The reaction Hf(NMe2)4 → HfC8H24N4(H)* (in which the surface's O-H bond parts, with what it took from the surface in brackets; Hf(NMe2)4 = tetrakis(dimethylamido)hafnium) at a full inhibitor layer of isopropanol (bound by iPrOH + OH* → C3H7O* + H2O; 5.0 per nm²) on amorphous HfO2 with 6.7 OH per nm² (1.19 nm² cell) was studied in rev-vdW-DF2//r2SCAN+rVV10 (remark: not checked against measurements; one patch of a glass that a learned potential made), where its saddle-point energy relative to the isolated reactants equals 1.56 eV and its activation barrier from the adsorbed state equals 2.19 eV.
The reaction MoO2Cl2 → MoOCl2* + O* at a full inhibitor layer of ethanol (bound by EtOH → C2H5O* + ½ H2; 6.7 per nm²), less one molecule per cell, on W(110) (clean surface) (1.48 nm² of surface per supercell) was studied in r2SCAN+rVV10 (remark: not checked against measurements; the reference layer relaxed to a lower form; the top may be a constrained point on the way into the layer; the top of the way in, as none of the reaction's own was located), where its saddle-point energy relative to the isolated reactants equals -0.99 eV and its change in transition-state energy due to the inhibitor (inhibited − uninhibited, most favorable site on each) equals 4.04 eV.
Within optB88-vdW//r2SCAN+rVV10, the reaction SiH(NMe2)3 → Si(NMe2)3* + H* (SiH(NMe2)3 = tris(dimethylamino)silane) at a full inhibitor layer of butanethiol (bound by BuSH → C4H9S* + ½ H2; 5.7 per nm²) on Ru(0001) (clean surface) (1.57 nm² of surface per supercell) (remark: not checked against measurements; from a constrained structure, not a true saddle; the inhibitors move aside, over an unknown barrier) is found to have a saddle-point energy relative to the isolated reactants of 5.38 eV and an activation barrier from the adsorbed state of 6.10 eV.
Within RPBE//r2SCAN+rVV10, the reaction Rh(acac)3 → Rh(acac)2* + acac* (Rh(acac)3 = tris(acetylacetonato)rhodium) on clean (100)-oriented TiN surface (1.78 nm² of surface per supercell) (remark: r2SCAN+rVV10 missed its lab check on barriers; a higher saddle may lie on the way) is found to have a saddle-point energy relative to the isolated reactants of -0.23 eV.